Calculated properties

When Mg2Rh3Ge (P-3m1) is calculated with r2SCAN, the R(450 nm) is 51 %, the R(550 nm) is 50 %, the R(633 nm) is 52 % and the R(650 nm) is 53 %.
We ran r2SCAN on Mg2Rh12P7 (P-6) and found that its R(450 nm) is 52 %, its R(550 nm) is 48 %, its R(633 nm) is 50 % and its R(650 nm) is 51 %.
We ran r2SCAN+rVV10 on Ge2AsTe3 (Immm) and found that its R(450 nm) is 85 %, its R(550 nm) is 84 %, its R(633 nm) is 84 % and its R(650 nm) is 83 %.
We ran r2SCAN on Sr2PdCuN (P4/mmm) and found that its R(450 nm) is 50 %, its R(550 nm) is 46 %, its R(633 nm) is 43 % and its R(650 nm) is 43 %.